First-principles data

[r2SCAN+U] CsLiUCl5 (space group C2/c): principal component of the electric field gradient at the cesium site = 7.93 ×10²¹ V/m², asymmetry parameter of the electric field gradient at Cs = 0.07, absolute value of eQV_zz/h at the cesium nucleus = 0.658 MHz, max. NQR freq. (Cs) = 0.141 MHz, principal component of the electric field gradient at the lithium site = -0.021 ×10²¹ V/m², asymmetry parameter of the electric field gradient at Li = 0.92
[r2SCAN+U] Ca4Mn3SbO12 (space group P-1): principal component of the electric field gradient at the antimony site = -0.99 ×10²¹ V/m², asymmetry parameter of the electric field gradient at Sb = 0.77, absolute value of eQV_zz/h at the antimony nucleus = 13.0 MHz, max. NQR freq. (Sb) = 3.57 MHz
[r2SCAN+rVV10] CdSbSe2Cl (space group C2/m): principal component of the electric field gradient at the antimony site = -18.0 ×10²¹ V/m², asymmetry parameter of the electric field gradient at Sb = 0.05, absolute value of eQV_zz/h at the antimony nucleus = 236 MHz, max. NQR freq. (Sb) = 70.9 MHz, principal component of the electric field gradient at the chlorine site = -7.59 ×10²¹ V/m², asymmetry parameter of the electric field gradient at Cl = 0.58
[r2SCAN meta-GGA] EuPd3 (space group Pm-3m): principal component of the electric field gradient at the palladium site = -10.8 ×10²¹ V/m², asymmetry parameter of the electric field gradient at Pd = 0.00, absolute value of eQV_zz/h at the palladium nucleus = 172 MHz, max. NQR freq. (Pd) = 51.6 MHz
[r2SCAN meta-GGA] zeta phase FeZn13: principal component of the electric field gradient at the iron site = -1.69 ×10²¹ V/m², asymmetry parameter of the electric field gradient at Fe = 0.47
[r2SCAN+rVV10] Na3Ba3AsP2 (space group P-62m): principal component of the electric field gradient at the phosphorus site = -1.60 ×10²¹ V/m², asymmetry parameter of the electric field gradient at P = 0.00
[r2SCAN meta-GGA] BaMg2AgSi (space group I4mm): principal component of the electric field gradient at the barium site = 9.02 ×10²¹ V/m², asymmetry parameter of the electric field gradient at Ba = 0.00, absolute value of eQV_zz/h at the barium nucleus = 51.5 MHz, max. NQR freq. (Ba) = 25.7 MHz, principal component of the electric field gradient at the magnesium site = 0.91 ×10²¹ V/m², asymmetry parameter of the electric field gradient at Mg = 0.74
[r2SCAN meta-GGA] Mn3FeN (space group Pm-3m): principal component of the electric field gradient at the manganese site = -4.96 ×10²¹ V/m², asymmetry parameter of the electric field gradient at Mn = 0.00, absolute value of eQV_zz/h at the manganese nucleus = 39.6 MHz, max. NQR freq. (Mn) = 11.9 MHz, principal component of the electric field gradient at the iron site = 3.66 ×10²¹ V/m², asymmetry parameter of the electric field gradient at Fe = 0.00
[r2SCAN meta-GGA] Mn5Rh6Zn (space group Immm): principal component of the electric field gradient at the zinc site = -0.55 ×10²¹ V/m², asymmetry parameter of the electric field gradient at Zn = 0.53, absolute value of eQV_zz/h at the zinc nucleus = 1.62 MHz, max. NQR freq. (Zn) = 0.463 MHz
[r2SCAN meta-GGA] TlBa2LaO5 (space group Cmc2_1): principal component of the electric field gradient at the thallium site = -13.6 ×10²¹ V/m², asymmetry parameter of the electric field gradient at Tl = 0.95, principal component of the electric field gradient at the lanthanum site = -16.0 ×10²¹ V/m², asymmetry parameter of the electric field gradient at La = 0.66, absolute value of eQV_zz/h at the lanthanum nucleus = 79.5 MHz, max. NQR freq. (La) = 16.2 MHz
[r2SCAN meta-GGA] ZrNbCo (space group Fddd): principal component of the electric field gradient at the zirconium site = -12.1 ×10²¹ V/m², asymmetry parameter of the electric field gradient at Zr = 0.59, absolute value of eQV_zz/h at the zirconium nucleus = 51.3 MHz, max. NQR freq. (Zr) = 14.5 MHz, principal component of the electric field gradient at the niobium site = 2.87 ×10²¹ V/m², asymmetry parameter of the electric field gradient at Nb = 0.76
[r2SCAN+rVV10] La3As2S (space group Immm): principal component of the electric field gradient at the arsenic site = -0.57 ×10²¹ V/m², asymmetry parameter of the electric field gradient at As = 0.66, absolute value of eQV_zz/h at the arsenic nucleus = 4.27 MHz, max. NQR freq. (As) = 2.28 MHz, principal component of the electric field gradient at the sulfur site = 0.42 ×10²¹ V/m², asymmetry parameter of the electric field gradient at S = 0.97